According to PET-OMAD-S (machine-learned potential), Ag4SiGeSe2Te4 (Cm) has a shear modulus (Hill average) of 12.36 GPa, a Young's modulus (Hill average) of 34.05 GPa, a highest zone-centre vibration of the computed cell of 364.8 cm⁻¹, an energy of mixing from Ag2GeSeTe2 and Ag2SiSeTe2 in the Cmc21 structure of -1.351 meV/atom, a Poisson's ratio (Hill average) of 0.377 and a longitudinal speed of sound in a polycrystal of 3.245 km/s.
At the PBEsol0 level, Ga incorporated on the Ti sublattice (site 2 of 2) in Sr4Ti3O10 (I4/mmm) (doped with 16.7% gallium) (remark: doubtful: the k-mesh, or the interpolation on it, may be too coarse) shows a net spin moment of the cell of 0.500 μB.
According to HSE06+D3(BJ), a neutral Li-on-Br antisite in Li2PdBr6 (P-31m) (27-atom cell) has a computed gap between filled and empty levels of 1.206 eV.
According to r2SCAN, a CuZrP2(100) slab (P4/nmm) (7.1-Å-thick slab) has a computed band gap of 0.00 eV.
According to BLYP, the (0001) face of In (indium) (P63/m) (9.8-Å-thick slab) has a density of states within about 0.2 eV of the Fermi level of 0.592 states/eV per atom.
At the LDA level, Sc incorporated on the Nb sublattice in TiTaNb2Co8 (P-4m2) (1 out of 4) shows a density of states within about 0.4 eV of the Fermi level of 1.417 states/eV per atom and a largest spin moment on one atom of 0.001 μB.
At the HISS level, Mn incorporated on the Cr sublattice (next to 1 Cr, 1 Se and 5 Te) in Cr5Te6Se2 (C2/m) (1 out of 10) shows a net spin moment of the cell of 29.23 μB and a largest spin moment on one atom of 4.152 μB.
At the r2SCAN level, Ti4Ag3Au5 (Imm2) (remark: doubtful: the cell and its end members may not have kept one structure) shows an energy of mixing from TiAg2 and TiAu2 in the P4/nmm structure of -12.06 meV/atom.
According to HISS, a neutral Mo vacancy in Mo2Al (P-3m1) (calculated in a cell of 27 atoms) has a density of states within about 0.4 eV of the Fermi level of 0.377 states/eV per atom.
According to r2SCAN, C incorporated on the N sublattice in La3NTe3 (C2/m) (1 out of 4) has a substitution energy of 3.83 eV.
According to HISS+SOC, Na3Ca3InP4 (P63mc) has a computed widest gap near the Fermi level of 1.905 eV and a computed gap between filled and empty levels of 1.905 eV.
At the r2SCAN level, the (010) surface of GdNbO4 (C2/c) (16.5 Å film) shows a largest spin moment on one atom of 6.934 μB.
At the PET-OMAD-S (machine-learned potential) level, Sc2Pd4ZnIn (R-3m) shows a shear modulus (Hill average) of 27.41 GPa, a Young's modulus (Hill average) of 76.74 GPa, an elastic constant C11 of 194.3 GPa, an elastic constant C12 of 104.4 GPa, an elastic constant C13 of 85.21 GPa and an elastic constant C33 of 211.0 GPa.
At the PBEsol level, a neutral As-on-Mn antisite in H2MnAsO5 (C2/c) (calculated in a cell of 36 atoms) (remark: not the ground state) shows a net spin moment of the cell of 12 μB and a largest spin moment on one atom of 3.288 μB.
According to PBEsol, a Mg2HfZr3N6(010) slab (C2/m) (4.8-Å-thick slab) has a density of states within about 0.2 eV of the Fermi level of 0.354 states/eV per atom.
According to TASK, Li incorporated on the Si sublattice (site 2 of 3) in HP2-silicon disulfide (P21/c) (1 out of 12) has a net spin moment of the cell of 1 μB and a largest spin moment on one atom of 0.289 μB.
At the PBEsol level, an YPt2Si(100) slab (Pnma) (7.3-Å-thick slab) shows a density of states within about 0.2 eV of the Fermi level of 0.729 states/eV per atom.
According to AM05, Sb incorporated on the W sublattice in MnWN2 (P63/mmc) (1 out of 8) (remark: doubtful: it includes the strain energy of another functional's geometry) has a substitution energy of 5.84 eV.
According to HISS, a Pt2NiAg(11-20) slab (R-3m) (8.2-Å-thick slab) has a computed band gap of 0.00 eV.
At the HSE06 level, Ta substituting for Nb in CsNbCl6 (R-3m) (1 in 4) (remark: doubtful: it includes the strain energy of another functional's geometry) shows a substitution energy of -0.55 eV.
According to PBEsol, a (110)-oriented slab of PbO2 (lead dioxide) (thickness ≈ 9 Å) has a lattice constant a of 5.041 Å, a lattice constant b of 7.978 Å, a mean distance to the nearest neighbour of 2.111 Å and a height between the outermost atoms of 8.783 Å.
At the HSE06 level, a TaWMoSi6(110) slab (I4mm) (6.8-Å-thick slab) shows a computed band gap of 0.00 eV.
At the HSE06 level, InGaSe2Te2 (P1) shows a computed band gap of 1.43 eV.
At the HSE06 level, UIr2Si2 (P4/nmm) (remark: not the ground state) shows a net moment of 0.46 μB per atom.